Computed values

DFT-r2SCAN run on rhombohedral YOF (space group No. 166), Br_O (remark: this charge state isn't settled) finished: QTAIM charge of the Br atom with the defect in the +1 charge state = -0.65 e, QTAIM charge of the Br atom with the defect in the -1 charge state = -0.68 e, QTAIM charge of the Br atom with the defect in the -2 charge state = -0.69 e, QTAIM charge of the Br atom with the defect in the -3 charge state = -0.70 e